According to PBEsol+DMFT, dichromium nitride (Cr₂N) (space group #141) has a calculated electronic band gap of 0.00 eV. In experiments on Cr2N (P-31m), the band gap is 0 eV (metallic, no gap). According to MGGAC, Mg2Y3Al (space group P-3m1) has a calculated electronic band gap of 0.00 eV. According to rev-vdW-DF2, Ti₂ZrSe₅Te (space group #156) ((0001) plane strained biaxially by +3%, remaining dimensions unchanged) has a calculated electronic band gap of 0.00 eV. According to LDA, K₂MnSe₂ (space group #72) (remark: not the ground state) has a calculated electronic band gap of 0.75 eV. According to PBE0-1/3, ordered In₀.₅Ga₀.₅P₀.₅Sb₀.₅ (space group #17) has a calculated electronic band gap of 1.54 eV. At the DD-RSH-CAM level, LaLuV₂O₈ (space group #119) ((100) in-plane biaxial strain of -2.4%) shows a calculated electronic band gap of 5.92 eV. According to PBEsol, WV₂C (space group #63) (+3% axial strain along [100] at fixed cross-section) has a calculated electronic band gap of 0.00 eV. According to HSE06, magnesium zirconate (MgZrO₃) (space group #99) has a calculated electronic band gap of 3.69 eV.